When the reaction W(CO)6 → W(CO)5* + CO* (dissociative adsorption) on bare Mo(110) surface (A = 1.12 nm² per surface cell) is calculated with r2SCAN+rVV10, the Bader charge of the reacting Mo atom at the transition state is 0.40 e, the Bader charge of the reacting W atom at the transition state is 1.38 e and the Bader charge of the reacting C atom at the transition state is -0.11 e.